the Y2CrMnO6 (010) surface (space group P21/c) (5.6 Å thick layer) was studied in DFT-HSE06 (remark: not the ground state), where its mean distance to the nearest neighbour equals 1.949 Å, its distance between the film's outermost nuclei equals 4.636 Å and its shortest distance between two atoms equals 1.844 Å.